Calculated properties

With r²SCAN+rVV10, we obtain for PtAuBi4 [P21/c] a Drude plasma energy ħΩ_p of 4.41 eV, a Fermi velocity v_F (rms) of 6.45 ×10⁵ m/s, an electrical resistivity times electron MFP of 17.5 ×10⁻¹⁶ Ω m², a lowest free-carrier plasma energy of 4.26 eV, a largest intraband plasma frequency of 4.51 eV and a product of resistivity and electron mean free path along the most favourable axis of 16.9 ×10⁻¹⁶ Ω m².
With r2SCAN meta-GGA, we obtain for Ti2Ta4C3P3 [C2/c] a Drude plasma energy ħΩ_p of 3.83 eV, a Fermi velocity v_F (rms) of 5.70 ×10⁵ m/s, an electrical resistivity times electron MFP of 19.8 ×10⁻¹⁶ Ω m², a lowest free-carrier plasma energy of 3.77 eV, a largest intraband plasma frequency of 3.94 eV and a product of resistivity and electron mean free path along the most favourable axis of 19.6 ×10⁻¹⁶ Ω m².
With r2SCAN meta-GGA, we obtain for Ca3La3Pd4 [Amm2] a Drude plasma energy ħΩ_p of 2.13 eV, a Fermi velocity v_F (rms) of 2.42 ×10⁵ m/s, an electrical resistivity times electron MFP of 29.2 ×10⁻¹⁶ Ω m², a lowest free-carrier plasma energy of 1.90 eV, a largest intraband plasma frequency of 2.38 eV and a product of resistivity and electron mean free path along the most favourable axis of 24.4 ×10⁻¹⁶ Ω m².
Calculations on YScSb [P4/nmm] with r2SCAN meta-GGA yield a Drude plasma energy ħΩ_p of 2.94 eV, a Fermi velocity v_F (rms) of 3.68 ×10⁵ m/s, an electrical resistivity times electron MFP of 21.7 ×10⁻¹⁶ Ω m², a lowest free-carrier plasma energy of 1.74 eV, a largest intraband plasma frequency of 3.38 eV and a product of resistivity and electron mean free path along the most favourable axis of 16.5 ×10⁻¹⁶ Ω m².
Calculations on Ta3Mn3N [I41md] with r2SCAN meta-GGA yield a Drude plasma energy ħΩ_p of 1.34 eV, a Fermi velocity v_F (rms) of 1.57 ×10⁵ m/s, an electrical resistivity times electron MFP of 46.2 ×10⁻¹⁶ Ω m², a lowest free-carrier plasma energy of 0.92 eV, a largest intraband plasma frequency of 1.51 eV and a product of resistivity and electron mean free path along the most favourable axis of 37.1 ×10⁻¹⁶ Ω m².
Calculations on MgPd2Zn2Ga2 [R-3m] with r2SCAN meta-GGA yield a Drude plasma energy ħΩ_p of 7.00 eV, a Fermi velocity v_F (rms) of 11.4 ×10⁵ m/s, an electrical resistivity times electron MFP of 11.9 ×10⁻¹⁶ Ω m², a lowest free-carrier plasma energy of 4.13 eV, a largest intraband plasma frequency of 8.06 eV and a product of resistivity and electron mean free path along the most favourable axis of 9.18 ×10⁻¹⁶ Ω m².
Calculations on AgZn4Al [F-43m] with r2SCAN meta-GGA yield a Drude plasma energy ħΩ_p of 6.69 eV, a Fermi velocity v_F (rms) of 11.0 ×10⁵ m/s and an electrical resistivity times electron MFP of 12.6 ×10⁻¹⁶ Ω m².
Calculations on LaRu2Ga5 [Immm] with r2SCAN meta-GGA yield a Drude plasma energy ħΩ_p of 3.91 eV, a Fermi velocity v_F (rms) of 4.91 ×10⁵ m/s, an electrical resistivity times electron MFP of 16.9 ×10⁻¹⁶ Ω m², a lowest free-carrier plasma energy of 2.89 eV, a largest intraband plasma frequency of 4.98 eV and a product of resistivity and electron mean free path along the most favourable axis of 11.0 ×10⁻¹⁶ Ω m².
Calculations on CoTeI [Pmmn] with r²SCAN+rVV10 yield a Drude plasma energy ħΩ_p of 0.91 eV, a Fermi velocity v_F (rms) of 1.80 ×10⁵ m/s, an electrical resistivity times electron MFP of 120 ×10⁻¹⁶ Ω m², a lowest free-carrier plasma energy of 0.75 eV, a largest intraband plasma frequency of 1.11 eV and a product of resistivity and electron mean free path along the most favourable axis of 84.7 ×10⁻¹⁶ Ω m².
Calculations on Cr2IrC [R3m] with r2SCAN meta-GGA yield a Drude plasma energy ħΩ_p of 3.81 eV, a Fermi velocity v_F (rms) of 2.95 ×10⁵ m/s, an electrical resistivity times electron MFP of 10.9 ×10⁻¹⁶ Ω m², a lowest free-carrier plasma energy of 2.59 eV, a largest intraband plasma frequency of 4.29 eV and a product of resistivity and electron mean free path along the most favourable axis of 9.06 ×10⁻¹⁶ Ω m².
With r2SCAN meta-GGA, we obtain for TiPd9Zn2 [P4/mmm] a Drude plasma energy ħΩ_p of 4.20 eV, a Fermi velocity v_F (rms) of 3.40 ×10⁵ m/s, an electrical resistivity times electron MFP of 11.2 ×10⁻¹⁶ Ω m², a lowest free-carrier plasma energy of 2.98 eV, a largest intraband plasma frequency of 4.69 eV and a product of resistivity and electron mean free path along the most favourable axis of 9.45 ×10⁻¹⁶ Ω m².
With r2SCAN meta-GGA, we obtain for Nb4Ir5Zn [P4/mmm] a Drude plasma energy ħΩ_p of 6.59 eV, a Fermi velocity v_F (rms) of 6.07 ×10⁵ m/s, an electrical resistivity times electron MFP of 7.38 ×10⁻¹⁶ Ω m², a lowest free-carrier plasma energy of 5.25 eV, a largest intraband plasma frequency of 7.17 eV and a product of resistivity and electron mean free path along the most favourable axis of 6.00 ×10⁻¹⁶ Ω m².